| crystal | space group | system | functional | result |
|---|---|---|---|---|
| Co-Rh-Fe-Ga compound CoRh3Fe2Ga2 | #69 | - | HSE | calculated band-gap energy 0.00 eV |
| rhombohedral barium bismuthate | - | -0.8% [0001] uniaxial strain | HSE | calculated band-gap energy 1.02 eV |
| V-Au compound V5Au | #65 | - | SevenNet-0 (machine-learned potential) | G_H 30.84 GPa; E_Hill 87.76 GPa; VRH Poisson's ratio 0.423; polycrystalline longitudinal elastic wave velocity v_l 5.126 km/s; isotropic aggregate V_S 1.876 km/s; θ_D from the mean sound velocity 261.5 K |
| kotulskite (PdTe) | P63/mmc | - | PET-OMat-S (machine-learned potential) | wavenumber of the lowest-lying optical phonon at the Brillouin zone centre (negative if imaginary) 67.91 cm^-1 |
| Ta-Nb-Ru-Pt compound Ta2NbRu6Pt3 | #12 | at a pressure of 4 GPa | r²SCAN | longest Nb bond length in the first coordination shell 2.763 angstrom; (V − V_0)/V_0 -1.289 % |
| Al2CTe | I-42d | - | MACE-MPA-0 (machine-learned potential) | elastic stiffness constant C44 63.80 GPa; VRH Poisson's ratio 0.284; polycrystalline longitudinal elastic wave velocity v_l 5.705 km/s; isotropic aggregate V_S 3.133 km/s; θ_D from the mean sound velocity 391.4 K |
| calcium lanthanum phosphide (Ca2LaP2) | #166 | - | HSE06+D3(BJ) | wavenumber of the lowest-lying optical phonon at the Brillouin zone centre (negative if imaginary) 105.0 cm^-1 |
| BrCl2Cu2HgI | #1 | biaxially strained by +1.6% in the (001) plane | HSE | calculated direct band gap 1.732 eV; E_strained − E_unstrained 0.972 meV per atom; average in-plane stress (σ_xx + σ_yy)/2 (tensile > 0) 0.336 GPa |
| BaSiF6 | R-3m | +2% uniaxial strain along [0001] | r²SCAN+SOC | calculated band-gap energy 8.67 eV |
| As3B3BiGa | #156 | - | HSE | θ_D from the mean sound velocity 456.4 K |
| In3NbO4 | Imm2 | - | DFT-LDA | formation enthalpy -1.84 eV atom⁻¹ |
| yttrium gallium nitride (Y4GaN5) | #71 | same cell size and shape as Sc4GaN5 | DD-PBE0 | calculated band-gap energy 0.75 eV |